Simulation summary

compound & symmetry & system & functional & density of electronic states g(E) within roughly 0.4 eV on either side of the Fermi level [states/eV per atom] \\
\hline
Ag$_3$GaY$_4$ & R-3m, No. 166 & neutral antisite Ag on the Y sublattice (Ag$_\text{Y}$) (next to 5 Ag and 3 Ga), 32-atom cell & DFT-HSE06 & 0.567 \\